Calculated properties

Zr2TiSnS5Se3, sheet by hybrid DFT (HSE06) (remark: doubtful: it includes the strain energy of another functional's geometry) -> mixing energy relative to isostructural Zr2Sn2S5Se3 and Zr2Ti2S5Se3 sheets 8.563 meV/atom